Calculated properties

HoGaO3 (Pnma) was studied in DFT-HSE06 (remark: 4f levels left out), where its calculated direct gap E_g^dir equals 5.75 eV.
Rb2CdZn4As4 (Cmcm) was studied in DFT-HSE06, where its calculated direct gap E_g^dir equals 1.03 eV.
LaZnAlP2O (R3m) was studied in DFT-HSE06, where its calculated direct gap E_g^dir equals 2.68 eV, its mass per unit volume equals 4.42 g/cm³ and its ΔE vs. competing phases equals 44 meV atom⁻¹.
Be3GePN5 (P2_1) was studied in DFT-r2SCAN, where its calculated direct gap E_g^dir equals 5.45 eV.
Within HSEsol, NaInSn3Ge2 (P21212) is found to have a calculated direct gap E_g^dir of 0.73 eV, a mass per unit volume of 5.29 g/cm³ and a ΔE vs. competing phases of 67 meV atom⁻¹.
silver dichromate (P-1) was studied in DFT-HSE06, where its calculated direct gap E_g^dir equals 2.50 eV.
Within r2SCANh, strontium cyanamide (C2/m) is found to have a calculated direct gap E_g^dir of 5.42 eV and a mass per unit volume of 3.21 g/cm³.
Zn4BeS5 (I-4m2) was studied in DFT-HSE06, where its calculated direct gap E_g^dir equals 3.67 eV, its mass per unit volume equals 3.81 g/cm³ and its ΔE vs. competing phases equals 27 meV atom⁻¹.
Pb2O3 (Pnma) was studied in DFT-HSE06, where its calculated direct gap E_g^dir equals 2.62 eV, its mass per unit volume equals 8.46 g/cm³ and its ΔE vs. competing phases equals 55 meV atom⁻¹. In the lab, Pb2O3 (monoclinic, P21/c) shows a density of 10.05 g/cm³.
AlGe (Pbca) was studied in DFT-HSE06, where its calculated direct gap E_g^dir equals 1.10 eV.
In2WN4 (I-42d) was studied in DFT-HSE06, where its calculated direct gap E_g^dir equals 2.99 eV.
KAsP2O7 (C2/c) was studied in DFT-HSE06, where its calculated direct gap E_g^dir equals 6.30 eV and its bandgap calculated with spin–orbit coupling (SOC) equals 6.23 eV.
Within DFT-HSE06, cristobalite-type boron phosphate is found to have a calculated direct gap E_g^dir of 9.76 eV.
Within DFT-HSE06, CoSiSe (P21/c) is found to have a calculated direct gap E_g^dir of 1.50 eV.
Within DFT-HSE06, Sr3IrO6 (P2_1/c) is found to have a calculated direct gap E_g^dir of 2.09 eV.
Within DFT-r2SCAN, Cs4Sn2Br3Cl9 (Cmm2) is found to have a calculated direct gap E_g^dir of 2.58 eV.